Computed values

Within r2SCAN, an In atom (bonded to 4 O and 1 H; to 5 O without the defect; 1.77 Å from the defect) at an O vacancy holding two H (charge 0; as two H on metals; the missing O was bonded to 2 In and 2 Zn; nearest metals Zn at 1.8 Å, In at 2.2 Å, In at 2.4 Å, Zn at 3.0 Å and Ga at 3.4 Å) in amorphous In-Ga-Zn-O (In:Ga:Zn = 1:1:2) (remark: not checked against measurements; a learned potential made the glass; with the core hole its sign may differ) is found to have a ΔEB(In 1s, initial state) with respect to the pristine-film In average of 0.43 eV and an initial-state In 1s core-level shift (CLS) from the same atom's binding energy in the pristine structure of 0.10 eV.